{"compound": "monoclinic CaDyTiNbO4N2", "space_group": "Pc, monoclinic", "method": "MS2", "remark": "4f moments left out", "magnetic moment [μB per atom]": 0.00}
{"compound": "(0001)-oriented hexagonal TaBeB surface", "space_group": "P-6m2, hexagonal", "method": "DFT-r2SCAN", "surface energy σ [J m⁻²]": 4.09}
{"compound": "cubic TiMo2Ge", "space_group": "Fm-3m, cubic", "method": "DFT-PBEsol", "crystallographic density D_x [g/cm³]": 8.73, "formation energy ΔE_cp relative to the most competing phases [meV atom⁻¹]": 369, "DOS at E_F [per eV per atom]": 1.50}
{"compound": "tetragonal CuMg3O4", "space_group": "I4/mcm, tetragonal", "method": "r2SCAN+U", "V/N [Å3/atom]": 9.3}
{"compound": "triclinic BaNi7Co6O18", "space_group": "P-1, triclinic", "method": "r2SCAN+U", "calculated minimum direct band gap [eV]": 0.64}
{"compound": "triclinic AgBe3AlTe5", "space_group": "P1, triclinic", "method": "a fit to the RPA's screening (on r2SCAN's bands)", "screening parameter μ [Å⁻¹]": 1.19}
{"compound": "BaHfN2", "space_group": "P4/nmm", "method": "DFT-r2SCAN", "enthalpy of formation [eV/atom]": -1.57}
{"compound": "orthorhombic Cs3AuBr", "space_group": "Ama2, orthorhombic", "method": "DFT-r2SCAN", "lowest principal plasma energy [eV]": 0.30, "second-highest principal plasma energy divided by the highest": 0.98, "fraction of incident solar radiation absorbed by a flat surface [%]": 84, "daylight transmittance at a film thickness of 10 nm [%]": 95, "localised surface plasmon Q factor (−ε_1/ε_2) for 633 nm light": 0.00, "optical reflectivity at a wavelength of 633 nm [%]": 2}
{"compound": "TbCoGeH2", "space_group": "P63/mmc", "method": "DFT-PBEsol", "enthalpy of formation [eV/atom]": -0.66}
{"compound": "monoclinic NaAsSeS", "space_group": "Pm, monoclinic", "method": "DFT-r2SCAN", "high-frequency dielectric constant ε_∞ (r2SCAN)": 12.01}
{"compound": "(301)-oriented orthorhombic NbRuB surface", "space_group": "Pmma, orthorhombic", "method": "DFT-r2SCAN", "surface energy σ [J m⁻²]": 3.07}
{"compound": "cubic CsGaCl3", "space_group": "Fm-3m, cubic", "method": "r2SCAN+rVV10", "V/N [Å3/atom]": 28.2}
{"compound": "orthorhombic MgTa2S4", "space_group": "Pnnm, orthorhombic", "system": "wavelength: 193", "method": "HSE06 with independent particles", "optical absorption coefficient at 193 nm (HSE06 bands) [per μm]": 103.94, "ε_∞ (HSE06-IPA)": 10.16}
{"compound": "orthorhombic NaAgSbAs", "space_group": "Pna2_1, orthorhombic", "system": "temperature: 900, bands: hse06, carriers: electrons, doping: 19", "method": "AMSET without the carriers' screening of phonons (r2SCAN's bands fitted to HSE06's, with spin-orbit coupling)", "inverse electron lifetime due to polar phonons in the impurity-free crystal at 900 K [per ps]": 90.1, "thermoelectric power from AMSET for 10¹⁹ electrons/cm³ at 900 K [uV/K]": -442}
{"compound": "Ca3ZnAl6O13", "space_group": "R3m", "method": "DFT-r2SCAN", "crystallographic density D_x [g/cm³]": 2.84, "formation energy ΔE_cp relative to the most competing phases [meV atom⁻¹]": 73, "energy of cohesion [eV/atom]": 5.99}
{"compound": "Na2BiTi2TaO3F12", "space_group": "Cc", "method": "HSEsol", "calculated E_g [eV]": 5.29}